## Ca3Mg2Cu2P4 (P-3m1, #164)
PBEsol results
G_VRH: 49.86 GPa
aggregate Young's modulus Y (VRH): 121.0 GPa
elastic stiffness coefficient c11: 158.4 GPa
elastic stiffness coefficient c12: 47.58 GPa
elastic stiffness coefficient c13: 34.58 GPa

## Sr2SnS3 (C2/c, #15)
PBEsol results
G_VRH: 28.59 GPa
aggregate Young's modulus Y (VRH): 72.33 GPa
Poisson's ratio (Hill): 0.265
polycrystalline longitudinal sound velocity: 4.637 km/s
polycrystalline shear wave velocity: 2.622 km/s
elastic-constant Debye temperature TD: 293.2 K

## In5GaP3Sb3 (P3m1, #156)
SevenNet-0 (machine-learned potential) results
G_VRH: 13.22 GPa
aggregate Young's modulus Y (VRH): 35.75 GPa
elastic stiffness coefficient c11: 59.30 GPa
elastic stiffness coefficient c12: 29.91 GPa
elastic stiffness coefficient c13: 29.28 GPa
elastic stiffness coefficient c33: 66.92 GPa

## Fe2Ir (C2/m)
PET-OMat-S (machine-learned potential) results
G_VRH: 85.89 GPa
aggregate Young's modulus Y (VRH): 220.2 GPa
Poisson's ratio (Hill): 0.282
polycrystalline longitudinal sound velocity: 4.623 km/s
polycrystalline shear wave velocity: 2.547 km/s
elastic-constant Debye temperature TD: 362.2 K

## Ca2ZnO3 (Immm, #71)
LDA results
G_VRH: 47.94 GPa
aggregate Young's modulus Y (VRH): 129.2 GPa
Poisson's ratio (Hill): 0.347
polycrystalline longitudinal sound velocity: 6.750 km/s
polycrystalline shear wave velocity: 3.264 km/s

## ordered Mg0.5Cd0.5S (P4/mmm, #123), lattice parameters set to MgCdSe2 values
r²SCAN results
G_VRH: 26.97 GPa
aggregate Young's modulus Y (VRH): 66.82 GPa
elastic stiffness coefficient c11: 89.06 GPa
elastic stiffness coefficient c12: 6.02 GPa
elastic stiffness coefficient c13: 33.08 GPa

## VMo3 (Fm-3m, #225)
SevenNet-0 (machine-learned potential) results
G_VRH: 22.45 GPa
aggregate Young's modulus Y (VRH): 65.45 GPa
elastic stiffness coefficient c11: 329.8 GPa
elastic stiffness coefficient c12: 220.7 GPa
elastic stiffness coefficient c44: 11.16 GPa
Poisson's ratio (Hill): 0.458

## BaCuBi (P63/mmc)
PBEsol results
G_VRH: 27.08 GPa
aggregate Young's modulus Y (VRH): 67.42 GPa
elastic stiffness coefficient c11: 92.44 GPa
elastic stiffness coefficient c12: 31.45 GPa
elastic stiffness coefficient c13: 26.34 GPa
elastic stiffness coefficient c33: 56.15 GPa

## Fe2Pd5 (C2/c, #15)
MACE-MPA-0 (machine-learned potential) results
G_VRH: 51.12 GPa
aggregate Young's modulus Y (VRH): 138.4 GPa
Poisson's ratio (Hill): 0.353
polycrystalline longitudinal sound velocity: 4.665 km/s
polycrystalline shear wave velocity: 2.221 km/s
elastic-constant Debye temperature TD: 303.4 K

## MnGaAl3 (Imma, #74)
PET-OMat-S (machine-learned potential) results
G_VRH: 62.50 GPa
aggregate Young's modulus Y (VRH): 151.2 GPa
Poisson's ratio (Hill): 0.209
polycrystalline longitudinal sound velocity: 6.240 km/s
polycrystalline shear wave velocity: 3.783 km/s
elastic-constant Debye temperature TD: 497.7 K

## Sc3As2Se (P-3m1), on the lattice of Sc3As2S
PET-MAD-S 1.6 (machine-learned potential) results
G_VRH: 60.45 GPa
aggregate Young's modulus Y (VRH): 150.2 GPa
elastic stiffness coefficient c11: 175.0 GPa
elastic stiffness coefficient c12: 51.90 GPa
elastic stiffness coefficient c13: 66.03 GPa
elastic stiffness coefficient c33: 155.1 GPa

## Nb2W2CN2 (Imm2, #44)
SevenNet-0 (machine-learned potential) results
G_VRH: 79.49 GPa
aggregate Young's modulus Y (VRH): 219.2 GPa
Poisson's ratio (Hill): 0.379
polycrystalline longitudinal sound velocity: 5.852 km/s
polycrystalline shear wave velocity: 2.587 km/s
elastic-constant Debye temperature TD: 381.2 K